Calculated properties

When monoclinic Cd$_{5}$HgS$_{3}$Te$_{2}$Se (Cm) is calculated with PET-OMAD-S (machine-learned potential), the volume per atom is 28 Å^3/atom.